DFT results

| crystal | symmetry | system | observed | method | remark | calculated lowest direct bandgap [eV] |
|---|---|---|---|---|---|---|
| NaLi2Zr3Rh3Sn3 | Imm2 | at 9 GPa | - | HSE06 | - | 1.937 |
| ordered In₀.₈Ga₀.₂P | No. 82 | [100] axis strained by -4.5%, remaining dimensions unchanged | unstrained In0.8Ga0.2P (alloy, F-43m): band gap = 1.54 eV (single crystal, 300 K, direct, absorption) | HLE17 | - | 1.223 |
| ordered Sn₀.₂₅Ge₀.₇₅O | No. 1 | +2.25% (001) biaxial strain, out-of-plane dimension fixed | - | DD-r2SCANH | - | 2.982 |
| NbIrCuAl | F-43m | on the lattice of NbCoCuAl | - | HSE06 | doubtful | 1.499 |